Relaxed structures from a DFT study of interstitial In near the interface of amorphous Al2O3 on amorphous InGaZn4O7

They can include metastable forms and reference structures, such as a clean host or a free molecule. Learned potentials proposed many of the starting structures, and made any amorphous part.

A periodic cell (Al104Ga22In23O310Zn88, charge +2, net moment 1 μB), relaxed in HSE06:
547
Lattice="11 11 0 -11 11 0 0 0 25.5228" pbc="T T T"
Zn 3.581 4.397 0.036
O 2.193 11.324 0.003
Al -7.376 12.356 0.033
Al 3.64 12.339 0.072
Zn 3.602 15.399 0.078
Zn 0.568 1.365 0.202
O -2.434 7.764 0.175
Zn 0.568 12.34 0.207
O -5.468 14.889 0.15
O 5.554 14.919 0.186
O -2.433 18.747 0.161
Al -0.304 4.601 0.333
Al -0.303 15.589 0.328
Zn 2.239 6.985 0.361
Zn -0.48 7.918 0.417
Zn -5.907 8.65 0.38
Zn 5.1 8.628 0.369
Zn 2.22 17.994 0.401
Zn -0.483 18.896 0.448
Ga -4.346 11.506 0.491
Ga 6.654 11.489 0.504
O -4.004 9.733 0.577
O 7.004 9.717 0.563
In -3.422 5.822 0.679
In -3.414 16.811 0.655
O 3.21 8.843 0.76
O -7.795 8.857 0.784
O 3.006 5.62 1.414
O -4.986 7.206 1.415
O 6.028 7.188 1.406
Zn -2.371 13.299 1.417
Zn 8.627 13.29 1.42
O 2.999 16.618 1.432
O -7.038 12.872 1.687
O 3.982 12.864 1.717
O -0.558 1.56 1.829
O -0.562 12.555 1.836
O -3.214 3.971 2.07
O -0.12 4.489 2.114
O 0.875 7.614 2.077
In 7.752 8.445 2.108
In -3.251 8.451 2.114
O -4.118 12.368 2.097
O 6.88 12.354 2.104
O -3.222 14.992 2.051
O -0.134 15.486 2.113
O 0.879 18.593 2.077
In -5.274 14.195 2.258
In 5.739 14.197 2.284
Zn -6.526 6.524 2.382
Zn 4.472 6.524 2.37
O -2.349 6.582 2.547
O -2.302 17.597 2.549
Zn 1.373 5.71 2.563
Zn -8.631 8.904 2.635
Zn 2.374 8.911 2.611
Zn 1.367 16.689 2.585
Zn -0.273 10.9 2.818
Zn 10.728 10.899 2.802
O -1.459 20.361 2.939
O -1.461 9.359 2.954
O -9.313 10.693 3.026
O 1.688 10.69 3.046
Ga -7.938 11.963 3.042
Ga 3.062 11.963 3.066
Zn 0.344 2.804 3.153
Zn 0.342 13.802 3.16
O -6.113 15.875 3.296
O 4.881 15.877 3.317
Zn -0.495 7.701 3.53
Zn -0.513 18.687 3.517
In -2.058 4.826 3.641
O -7.201 7.906 3.625
O 3.804 7.915 3.609
O -4.042 9.568 3.645
O 6.963 9.572 3.634
In -2.05 15.828 3.635
O 2.188 2.455 3.788
O -6.58 11.006 3.811
O 4.414 11.01 3.845
Zn -4.668 11.628 3.834
O 2.186 13.455 3.798
Zn 6.321 11.638 3.852
O 1.964 5.471 4.434
Zn -5.725 8.95 4.443
Zn 5.281 8.957 4.437
O -5.46 13.528 4.359
O 5.554 13.536 4.372
O 1.954 16.458 4.455
In 3.445 3.871 4.617
Ga -2.355 9.991 4.603
Ga 8.648 9.999 4.591
In 3.442 14.866 4.64
O -0.786 3.398 4.687
O -0.781 14.408 4.688
Zn -5.242 5.727 4.847
O -0.726 11.149 4.798
O 10.277 11.153 4.783
Zn -5.236 16.726 4.826
O 0.942 19.372 4.82
O 0.934 8.38 4.853
O -1.031 6.309 5.013
O -1.032 17.31 5.038
Zn 2.62 7.316 5.071
Zn 2.62 18.296 5.082
Zn -9.984 10.32 5.217
Zn 1.017 10.324 5.235
O -3.416 5.019 5.286
O -3.415 16.02 5.271
O -3.335 11.401 5.359
O 7.677 11.416 5.351
O -4.646 7.376 5.575
O 6.355 7.372 5.558
In 0.392 4.843 5.727
Zn -6.703 11.532 5.678
Zn 4.275 11.496 5.725
O -2.069 8.619 5.8
In 0.382 15.837 5.759
O -2.069 19.625 5.79
Ga -2.871 6.854 5.913
Zn -1.582 12.529 5.939
Zn 9.418 12.558 5.911
Ga -2.873 17.859 5.916
O 4.644 4.646 6.068
O 4.644 15.639 6.091
O -5.982 9.741 6.206
O 5.064 9.742 6.205
O -8.558 11.268 6.159
O 2.424 11.252 6.21
In -4.545 14.227 6.166
In 6.449 14.224 6.189
In -0.239 7.938 6.584
In -0.236 18.937 6.555
O 1.811 3.609 6.668
O 1.81 14.604 6.689
O 3.248 7.725 6.847
Zn -4.387 10.78 6.9
Zn 6.633 10.795 6.898
O 3.253 18.694 6.858
Zn 1.533 1.689 6.983
O -5.602 12.453 7.019
O 5.387 12.457 7.035
Zn 1.521 12.679 7.039
O -2.808 13.463 7.126
O 8.192 13.454 7.149
Zn -5.639 8.128 7.244
Zn 5.336 8.116 7.216
Zn -8.126 9.606 7.332
O 0.558 6.162 7.422
Zn 2.811 9.6 7.428
O 0.793 20.492 7.386
O 0.762 9.484 7.455
O 0.535 17.184 7.455
O -0.282 1.496 7.563
O -0.294 12.476 7.602
O -2.272 6.873 7.734
O -2.293 17.89 7.746
Zn 4.67 5.106 7.956
Zn 4.677 16.122 7.976
Zn 2.325 6.798 8.238
O -4.765 15.024 8.177
O 6.245 15.035 8.201
Zn 2.309 17.819 8.264
O -4.237 9.596 8.419
O 6.773 9.632 8.426
Zn -1.291 2.86 8.538
Ga 1.96 3.842 8.522
O 5.589 6.743 8.531
Zn -6.769 12.18 8.549
Zn -1.312 13.868 8.527
Ga 1.971 14.859 8.539
Zn 0.057 21.829 8.532
O -5.399 6.746 8.552
Zn 0.047 10.826 8.635
Zn 4.239 12.205 8.582
Zn -3.69 5.613 8.831
Zn -4.026 13.347 8.78
Zn 6.998 13.36 8.799
Zn -3.716 16.612 8.822
O -7.131 10.285 8.88
O 3.837 10.317 8.938
O -8.426 13.136 8.886
O 2.566 13.147 8.916
Zn -0.756 5.714 8.959
Zn -0.799 16.749 8.991
O 3.11 5.121 9.115
In -2.657 8.486 9.128
In 8.315 8.493 9.147
O 3.11 16.153 9.137
O -2.237 15.459 9.337
O 0.396 4.005 9.434
O -2.212 4.449 9.357
O 0.386 15.041 9.409
O 9.549 10.113 9.642
O -1.488 10.103 9.681
O 2.352 7.725 9.871
O -5.331 12.364 9.919
O 5.698 12.401 9.942
O 2.207 18.778 9.888
Zn 5.66 10.214 10.033
O -2.451 13.011 10.046
Zn -5.278 10.218 10.062
O -9.771 10.986 10.147
O 8.593 13.019 10.088
O -0.558 7.116 10.277
O 1.173 10.955 10.25
O -3.453 7.08 10.419
Zn -5.443 7.254 10.416
Zn 5.491 7.269 10.388
O -3.506 18.102 10.435
O -0.69 18.14 10.388
In -8.122 9.603 10.607
In 2.834 9.604 10.699
Ga 8.561 11.326 10.743
Ga -2.431 11.348 10.801
In -8.838 12.706 10.959
In 2.148 12.676 10.981
Ga -2.573 3.668 11.112
Ga 1.081 7.244 11.072
Ga -2.593 14.625 11.086
Ga 0.985 18.264 11.122
Zn 3.436 5.088 11.199
O -6.251 8.823 11.218
O 4.744 8.837 11.24
Zn 3.469 16.107 11.229
Zn -0.091 21.113 11.248
O 7.199 10.291 11.255
O -4.416 14.824 11.315
Zn 0.376 4.363 11.409
Zn -0.216 9.949 11.387
O -3.821 10.367 11.357
Ga -5.612 13.411 11.386
Ga 5.404 13.465 11.401
O 6.616 14.876 11.382
Zn 0.428 15.357 11.363
O -7.305 14.16 11.516
O 3.708 14.184 11.529
Zn -2.02 6.953 11.743
O -7.578 11.264 11.806
O 3.465 11.307 11.841
O -1.383 15.835 11.807
Zn -2.149 17.892 11.803
O -1.419 4.923 11.87
O 4.9 6.12 11.923
O -6.059 6.137 11.965
O 1.686 16.771 12.045
O 0.645 2.562 12.11
O 1.68 5.741 12.056
O 1.188 8.796 12.051
O 0.972 19.811 12.1
O 9.697 11.235 12.203
O -1.208 11.405 12.152
O 0.734 13.629 12.168
O -1.603 8.644 12.669
Zn -4.628 16.192 12.728
Zn -4.527 5.293 12.787
O -2.532 2.578 12.89
O -2.571 13.574 12.889
Zn 4.704 7.825 12.968
Zn -6.278 7.857 12.978
Zn -3.252 9.602 13.035
Zn 7.597 9.713 13
Ga -0.853 1.836 13.068
O -5.427 12.57 13.126
O 5.636 12.607 13.127
Ga -0.825 12.937 13.122
Al -6.957 11.508 13.408
Al 4.106 11.541 13.435
O -2.048 19.358 13.379
O -3.052 17.042 13.507
O -3.013 6.232 13.636
Zn 0.014 8.582 13.703
Zn -1.346 16.16 13.723
Zn -0.144 19.613 13.704
Zn -1.336 5.29 13.819
O 2.992 7.53 13.883
O 2.975 18.542 13.858
Al 1.997 6.066 14.031
Zn -6.762 14.21 14.033
Al 1.977 17.075 13.995
O -4.666 8.362 14.093
O 6.276 8.361 14.078
Ga -3.92 13.337 14.107
Ga 7.106 13.406 14.117
Zn 1.561 13.667 14.139
Zn 4.292 14.282 14.066
Zn 1.467 2.712 14.162
O 2.705 4.431 14.241
O -7.925 12.647 14.218
O 2.692 15.44 14.237
O 0.175 17.648 14.177
O 0.232 6.681 14.267
O 3.201 12.686 14.309
O -4.87 14.985 14.294
O 6.168 15.051 14.345
O -0.394 3.786 14.414
O -6.814 9.985 14.355
O 4.191 10.005 14.369
O 0.196 12.22 14.421
O -0.501 14.656 14.405
O 0.084 1.228 14.456
O -3.795 10.685 14.622
O 7.137 10.681 14.639
Al -3.265 18.43 14.624
O 1.192 20.613 14.834
Al -8.185 8.909 14.942
Al 2.841 8.917 14.946
O 1.226 9.621 14.866
Al -3.463 7.329 14.975
Al -5.227 9.792 15.246
Al 5.747 9.748 15.272
Al -10.689 10.966 15.57
Al 0.362 10.997 15.584
O -3.196 12.92 15.793
O 7.811 12.894 15.773
O -2.019 7.848 15.869
O 9.643 10.316 15.93
Al -5.112 15.787 15.947
O -4.125 17.418 15.948
O 4.363 5.693 16.006
O 1.854 6.016 16.023
O -1.295 10.439 15.99
Al -2.882 11.205 16.015
Al 8.093 11.18 15.995
O 4.305 16.697 16.019
O 1.779 17.035 15.979
Al 0.145 17.73 15.97
Al -0.228 3.808 16.132
Al 2.978 4.414 16.145
Al 0.224 6.713 16.084
O -6.464 14.228 16.117
Al -0.273 14.696 16.113
Al 2.928 15.454 16.14
Al 5.871 15.787 16.057
O -1.952 18.571 16.054
O -4.251 6.397 16.221
O 4.566 14.274 16.183
O 1.492 3.248 16.278
O 1.473 14.265 16.272
O -0.909 16.367 16.539
O -0.884 5.448 16.618
O -7.847 8.392 16.598
O 3.183 8.408 16.59
O -5.686 11.188 16.551
O 5.3 11.179 16.593
O -4.711 8.909 16.693
O 6.365 8.934 16.73
O -3.57 15.275 16.899
Al -2.701 16.844 16.892
O -3.601 4.186 16.966
Al -1.293 8.965 16.978
O 0.341 19.23 17.017
Al -1.294 19.924 17.007
O 0.322 8.202 17.079
O -10.156 11.518 17.074
O 0.912 11.564 17.075
Al -6.179 12.802 17.1
Al 4.832 12.811 17.12
O -1.152 2.903 17.254
O -1.136 13.856 17.327
Al 3.479 6.495 17.375
Al 3.474 17.517 17.394
Al 1.588 1.978 17.53
Al 1.625 13.019 17.545
Al 7.971 13.567 17.51
Al -3.032 13.662 17.506
Al -2.446 5.385 17.554
O -3.29 10.975 17.737
O 7.73 11.037 17.743
Al -4.609 7.466 17.777
Al 1.923 8.657 17.828
Al 1.91 19.684 17.825
O 3.085 4.73 17.931
Al 6.378 7.559 17.857
O -7.738 12.522 17.93
O 2.993 15.764 17.943
Al -4.945 10.251 17.968
Al 6.071 10.299 18.001
O 3.288 12.569 17.974
O -4.841 13.421 18.151
O 6.178 13.357 18.198
O -6.027 6.591 18.443
O 5.016 6.597 18.416
O -3.215 17.579 18.447
O -3.252 6.604 18.564
O 2.411 7.2 18.625
O 2.327 18.186 18.644
O -1.542 9.421 18.672
O -1.533 20.462 18.669
O 2.233 10.045 18.828
In -0.223 17.018 18.835
O 1.086 2.936 18.924
O -8.775 10.035 18.861
O 1.113 13.97 18.951
Al -0.805 3.099 19.109
O -1.831 4.598 19.106
O -5.022 8.832 19.076
O 6 8.863 19.111
O -2.308 12.908 19.104
O 8.782 12.931 19.093
Al -2.112 11.13 19.228
Al 8.917 11.18 19.241
Al -0.805 13.909 19.198
O -5.909 11.165 19.321
Al -7.668 11.36 19.261
Al 3.335 11.352 19.257
O 5.091 11.159 19.36
O -1.614 15.54 19.384
Al 2.498 4.18 19.469
Al 2.583 15.143 19.511
Al -5.279 14.101 19.694
Al 5.794 14.103 19.725
O -4.549 15.705 20
O -4.538 4.709 20.052
O 1.137 5.29 20.07
Al -5.788 5.948 20.07
Al 5.17 5.94 20.053
Al -0.996 8.531 20.072
O -7.067 14.106 20.09
O 3.997 14.127 20.112
Al -2.878 16.582 20.085
Al -1.003 19.632 20.1
Al -2.814 5.652 20.155
O 0.736 8.436 20.171
O -0.355 11.242 20.187
O 1.158 16.253 20.178
O 0.721 19.421 20.18
Al 2.027 6.959 20.332
O 10.658 11.229 20.277
Al -9.809 10.164 20.444
Al 1.16 10.178 20.366
O -1.653 18.039 20.365
Al 2.206 18.026 20.412
O -1.668 7.019 20.46
O 3.57 5.578 20.628
Al 5.048 8.647 20.591
Al -5.904 8.66 20.584
O -3.26 10.798 20.569
O 7.761 10.821 20.569
O 3.574 16.604 20.625
O -8.555 11.432 20.799
O 2.422 11.444 20.779
O -0.464 3.027 20.944
Al -4.895 11.369 20.866
Al 6.113 11.359 20.902
O 3.326 8.334 20.98
O -7.639 8.354 21
O -0.378 13.837 21.001
O -5.099 13.092 21.128
O 5.872 7.148 21.163
O -5.129 7.16 21.192
O 5.947 13.091 21.158
Al 0.577 4.358 21.426
Al 0.591 15.185 21.494
Al -0.254 1.431 21.679
O -1.491 9.197 21.655
O -5.697 10.007 21.663
O 5.311 9.982 21.675
O -1.52 20.181 21.668
Al -0.179 12.234 21.759
Al -6.751 13.641 21.838
Al 4.303 13.65 21.859
O 2.198 3.759 22.04
O -2.619 5.566 22.023
O 2.253 14.742 22.046
O -2.606 16.585 21.965
O 1.848 6.641 22.132
Al -1.964 7.313 22.188
Al -2.624 10.472 22.241
Al 8.401 10.506 22.249
O 1.887 17.662 22.154
Al -1.968 18.307 22.162
O 0.816 10.269 22.326
O -10.062 10.087 22.367
Al 3.29 5.327 22.501
O -1.743 12.076 22.549
O 9.239 12.133 22.535
Al 3.313 16.336 22.539
Al -8.652 11.336 22.599
Al 2.374 11.351 22.578
Al 3.002 8.048 22.746
O 3.999 12.147 22.739
Al -7.98 8.083 22.798
O -7.037 12.156 22.764
O -6.276 15.083 22.803
O 4.746 15.102 22.822
O 1.068 1.629 22.933
O -0.215 15.799 22.938
O -0.208 4.829 22.956
O -3.361 7.95 23.005
O 7.64 7.93 23
O -4.167 11.349 22.988
O 6.841 11.337 22.988
O 1.136 12.646 23.009
O 4.234 6.813 23.147
Al -5.001 7.217 23.092
Al 5.992 7.202 23.074
O -6.76 6.824 23.17
O -0.542 18.487 23.223
Al -2.038 4.607 23.346
O -0.546 7.518 23.259
Al -2.055 15.611 23.314
Al -0.413 9.339 23.371
O 3.216 9.865 23.448
Al -5.924 10.584 23.387
Al 5.072 10.564 23.39
O -3.426 14.385 23.361
O 7.57 14.395 23.404
Al -0.376 20.304 23.396
O -7.739 9.853 23.487
Al -3.075 12.664 23.541
Al 0.827 6.367 23.645
Al 7.904 12.677 23.554
Al 0.837 17.355 23.644
Al 1.653 3.28 23.773
Al 1.712 14.255 23.823
O -2.058 9.945 23.911
O 8.967 9.943 23.902
Al -4.947 15.206 23.988
Al 6.066 15.233 24.019
O 2.287 5.098 24.077
O -5.245 8.873 24.086
O 5.749 8.86 24.076
O 2.291 16.079 24.083
O -4.434 5.89 24.215
O 1.952 7.88 24.203
O -4.428 16.862 24.182
O 1.956 18.867 24.233
Al -3.308 8.884 24.567
Al 7.704 8.878 24.552
O -7.976 13.745 24.755
O 3.099 13.741 24.776
Al -8.878 9.577 25.018
Al 2.123 9.582 25.001
O 0.401 3.181 25.092
O -1.916 4.757 25.125
O 0.306 9.553 25.057
O -5.948 11.42 25.077
O 5.052 11.398 25.082
O 0.449 14.176 25.129
O -1.911 15.741 25.098
O 0.303 20.52 25.089
O -2.982 12.492 25.265
O 8.014 12.473 25.271
O 0.352 6.167 25.409
O 0.346 17.155 25.398
O -8.827 11.334 25.476
